First-principles data

r²SCAN run on monoclinic Cd₂O₈Zr₃ (No. 12), -0.8% [001] uniaxial strain finished: longest distance from O to its first shell of neighbours = 2.369 Å, mean transverse strain = 0.253 %
r²SCAN+D3(BJ) run on orthorhombic ordered TlOCl₀.₅I₀.₅ (No. 25) finished: longest distance from O to its first shell of neighbours = 2.382 Å
rVV10 run on monoclinic antimony trioxide (No. 14), ε_biax = -2.4% in the (010) plane finished: longest distance from O to its first shell of neighbours = 2.467 Å, strain normal to the (010) plane = 3.676 %
r²SCAN run on BaAl2O4 (Ama2), +2% biaxial strain in the (001) plane finished: longest distance from O to its first shell of neighbours = 1.763 Å, strain normal to the (001) plane = -1.591 %
r²SCAN run on orthorhombic potassium aurate (No. 63), ε_biax = +1.5% in the (001) plane finished: longest distance from O to its first shell of neighbours = 2.011 Å, strain normal to the (001) plane = -0.388 %
GGA-PBEsol run on orthorhombic tantalum pentoxide (No. 65), under 1.5 GPa pressure finished: longest distance from O to its first shell of neighbours = 2.191 Å, change in volume = -0.641 %
GGA-PBEsol run on monoclinic strontium peroxide (No. 15), under 2.5 GPa pressure finished: longest distance from O to its first shell of neighbours = 1.487 Å, change in volume = -3.444 %
r²SCAN run on orthorhombic lithium oxide (No. 62), -0.5% [010] uniaxial strain finished: longest distance from O to its first shell of neighbours = 2.071 Å, mean transverse strain = 0.064 %
r²SCAN run on orthorhombic barium zincate (No. 63), ε_biax = +1% in the (010) plane finished: longest distance from O to its first shell of neighbours = 2.020 Å, strain normal to the (010) plane = -0.691 %
r²SCAN run on monoclinic lithium orthotantalate (No. 12), ε_biax = -1% in the (001) plane finished: longest distance from O to its first shell of neighbours = 2.326 Å, strain normal to the (001) plane = 0.477 %
r²SCAN run on monoclinic CuGa₃In₂O₆ (No. 12), ε_biax = -3% in the (001) plane finished: longest distance from O to its first shell of neighbours = 2.223 Å, strain normal to the (001) plane = 1.093 %
HSE run on orthorhombic O₆P₂Pd (No. 53), -1.5% [100] uniaxial strain finished: longest distance from O to its first shell of neighbours = 1.588 Å, mean transverse strain = 0.786 %
r²SCAN run on orthorhombic CdO₆PtSn₂ (No. 65), -0.75% [001] uniaxial strain finished: longest distance from O to its first shell of neighbours = 2.345 Å, mean transverse strain = 0.183 %
r²SCAN run on monoclinic wolframite scandium niobate, +2% [001] uniaxial strain finished: longest distance from O to its first shell of neighbours = 2.184 Å, mean transverse strain = -0.595 %
HSE run on orthorhombic AgCuFr₂O₄ (No. 38) finished: longest distance from O to its first shell of neighbours = 1.979 Å
r²SCAN+rVV10 run on orthorhombic lead(II) oxide (No. 62), under 3 GPa pressure (remark: doubtful) finished: longest distance from O to its first shell of neighbours = 2.415 Å